{"formula": "Al4 Ba2 Cu1 Pd1", "sg": "#38", "xc": "DFT-r2SCAN", "wavelength of the dip in R(λ) [nm]": 410, "reflectivity at the dip wavelength [%]": 42}
{"formula": "Sr3Pd2Ga4", "sg": "C2/m", "xc": "DFT-r2SCAN", "bulk modulus B_0 [GPa]": 50}
{"formula": "TlNiRu2O8", "sg": "C2/m", "xc": "r²SCAN+U", "principal component of the electric field gradient at the ruthenium site [×10²¹ V/m²]": -2.84, "electric field gradient asymmetry η at the ruthenium nucleus": 0.51, "Ru quadrupolar coupling constant C_Q (absolute value) [MHz]": 31.5, "frequency of the uppermost Ru NQR line [MHz]": 9.05}
{"formula": "Ca1 P1 Y2", "sg": "#166", "xc": "r²SCAN+rVV10", "volume [Å^3/atom]": 31.6}
{"formula": "Ag1 Ti5 Zn6", "sg": "#71", "xc": "DFT-r2SCAN", "N(E_F) [per eV per atom]": 0.53}
{"formula": "Cu1 Hf6 Zn5", "sg": "#71", "xc": "DFT-r2SCAN", "absorption cross section per particle volume (C_abs/V) for a small sphere immersed in water, 400 to 700 nm [μm²/μm³]": 14, "absorption cross section per particle volume (C_abs/V) for a small sphere immersed in water, 700 to 1350 nm [μm²/μm³]": 4.1}
{"formula": "Bi2 Co1 O8 Ru1", "sg": "#65", "xc": "r²SCAN+U", "theoretical hydrostatic deformation potential of the lowest direct gap (dE/d ln V) [eV]": -3.10, "fractional change in magnetic moment per fractional change in volume": 0.75, "B [GPa]": 154}
{"formula": "Cr1 In2 O8 Pu1", "sg": "#65", "xc": "DFT-r2SCAN", "magnetic moment on the chromium atom [μ_B]": 1.65, "magnetic moment on the plutonium atom [μ_B]": 2.26}
{"formula": "LaRh2GaSn", "sg": "P4/nmm", "xc": "DFT-r2SCAN", "occupation n_4s per Ga atom": 1.1, "DOS-weighted average of E − E_F over occupied Ga 4s states [eV]": -6.74, "occupation n_4p per Ga atom": 1.9, "DOS-weighted average of E − E_F over occupied Ga 4p states [eV]": -3.01, "occupation n_5s per Sn atom": 1.3, "DOS-weighted average of E − E_F over occupied Sn 5s states [eV]": -8.07}
{"formula": "Mg2Ga2Se5", "sg": "P-3m1", "xc": "r²SCAN+rVV10", "C11 [GPa]": 98.8, "C12 [GPa]": 36.5, "C13 [GPa]": 15.0, "C33 [GPa]": 55.9, "C44 [GPa]": 14.5, "C14 [GPa]": 1.6}
{"formula": "Cs1 Li1 O1", "sg": "#64", "xc": "r²SCAN+rVV10", "theoretical E_g [eV]": 2.89}
{"formula": "Sc2Mg2Hf3", "sg": "Cmmm", "xc": "DFT-r2SCAN", "volume [Å^3/atom]": 23.6}
{"formula": "Zr2TeSe3", "sg": "Cc", "xc": "DFT-HSE06", "theoretical E_g [eV]": 0.53}
{"formula": "Ge1 Sc2 Te1", "sg": "#194", "xc": "DFT-r2SCAN", "rigidity modulus [GPa]": 46.5, "Young's modulus (Y) [GPa]": 115, "Poisson coefficient": 0.24, "calculated density [g/cm^3]": 5.14, "B [GPa]": 73.4, "universal elastic anisotropy index": 0.18}
{"formula": "C8H7BrN2", "sg": "#14", "xc": "r²SCAN+rVV10", "minimum carbon–hydrogen bond distance d_min [Å]": 1.08, "minimum carbon–nitrogen bond distance d_min [Å]": 1.33, "nearest-neighbour C–C distance [Å]": 1.36, "minimum carbon–bromine bond distance d_min [Å]": 1.89}
{"formula": "Co1 Pt1 Rh1", "sg": "#107", "xc": "DFT-r2SCAN", "plasma frequency ω_p [eV]": 6.92, "rms Fermi velocity ⟨v_F²⟩^(1/2) [×10⁵ m/s]": 6.33, "ρ_0λ product [×10⁻¹⁶ Ω m²]": 7.30, "lowest Drude plasma frequency [eV]": 5.84, "highest plasma frequency ω_p in any direction [eV]": 7.39, "product of resistivity and electron mean free path along the most favourable axis [×10⁻¹⁶ Ω m²]": 6.04}
{"formula": "Cd(NH3)2Cl2 (diamminecadmium chloride)", "sg": "#12", "xc": "r²SCAN+rVV10", "volume [Å^3/atom]": 11.8}
{"formula": "Cs3Ce3SnS8", "sg": "R-3m", "xc": "r²SCAN+rVV10", "N(E_F) including spin-orbit coupling [per eV per atom]": 0.80}
{"formula": "Cl5 I1 Rb6", "sg": "#12", "xc": "DFT-r2SCAN", "r²SCAN bandgap excluding SOC [eV]": 4.94}
{"formula": "Ba1 La4 Te5", "sg": "#12", "xc": "r²SCAN+rVV10", "N(E_F) [per eV per atom]": 0.60}
{"formula": "Fe3 Ge1 Mo2", "sg": "#166", "xc": "DFT-r2SCAN", "C11 [GPa]": 372, "C12 [GPa]": 143, "C13 [GPa]": 116, "C33 [GPa]": 362, "C44 [GPa]": 101, "C14 [GPa]": -0.4}
{"formula": "Ba3 Bi1 Pd8", "sg": "#160", "xc": "DFT-r2SCAN", "N(E_F) [per eV per atom]": 0.59}
{"formula": "Sr2Ta2O7 (strontium pyrotantalate)", "sg": "#12", "xc": "DFT-HSE06", "theoretical E_g [eV]": 6.13, "lab value": "Sr2Ta2O7 (Cmcm): band gap 4.5 eV"}
{"formula": "In1 Ir1 Mg1 Ti1", "sg": "#99", "xc": "DFT-r2SCAN", "imaginary part of the dielectric constant due to interband transitions at 0.5 eV": 25, "imaginary part of the dielectric constant due to interband transitions at 0.75 eV": 37, "imaginary part of the dielectric constant due to interband transitions at 1 eV": 46, "imaginary part of the dielectric constant due to interband transitions at 1.25 eV": 40, "imaginary part of the dielectric constant due to interband transitions at 1.5 eV": 38, "imaginary part of the dielectric constant due to interband transitions at 2 eV": 21}
{"formula": "Ir1 Ti4 W1", "sg": "#164", "xc": "DFT-r2SCAN", "occupation n_3d per Ti atom": 2.9, "DOS-weighted average of E − E_F over occupied Ti 3d states [eV]": -1.68, "occupation n_5d per W atom": 5.2, "DOS-weighted average of E − E_F over occupied W 5d states [eV]": -1.92, "occupation n_5d per Ir atom": 7.9, "DOS-weighted average of E − E_F over occupied Ir 5d states [eV]": -3.69}
{"formula": "Cr6 Ge6 Tb1", "sg": "#38", "xc": "DFT-r2SCAN", "net magnetic moment excluding 4f moments [μB per formula unit]": 0.00}
{"formula": "Y2Co5B4", "sg": "Fmmm", "xc": "DFT-r2SCAN", "N(E_F) [per eV per atom]": 0.29}
{"formula": "C12H16AuS8", "sg": "#1", "xc": "r²SCAN+rVV10", "mean atoms-in-molecules (AIM) basin volume for Au [Å³]": 23.7, "mean atoms-in-molecules (AIM) basin volume for C [Å³]": 9.2, "mean atoms-in-molecules (AIM) basin volume for H [Å³]": 6.4, "mean atoms-in-molecules (AIM) basin volume for S [Å³]": 24.7}
{"formula": "C30H22", "sg": "P-1", "xc": "r²SCAN+rVV10 shifted to the HSE06 gap", "refractive index at 589 nm for light polarized at 19° to b": 1.72, "n (λ = 589 nm, E at 43° to a)": 2.03, "RI at 589 nm (37° from the c axis)": 2.11}
{"formula": "ordered CsGdTe0.5S1.5", "sg": "#156", "xc": "r²SCAN+rVV10", "m_h* (ab plane) [m0]": 0.57}
{"formula": "C4H9NO", "sg": "#14", "xc": "r²SCAN+rVV10", "mean atoms-in-molecules (AIM) basin volume for C [Å³]": 8.0, "mean atoms-in-molecules (AIM) basin volume for H [Å³]": 5.8, "mean atoms-in-molecules (AIM) basin volume for O [Å³]": 16.5, "mean atoms-in-molecules (AIM) basin volume for N [Å³]": 17.6}
{"formula": "Au1 Ca2 In8", "sg": "#123", "xc": "DFT-r2SCAN", "mean atoms-in-molecules (AIM) basin volume for Ca [Å³]": 14.5, "mean atoms-in-molecules (AIM) basin volume for Au [Å³]": 26.1, "mean atoms-in-molecules (AIM) basin volume for In [Å³]": 27.7}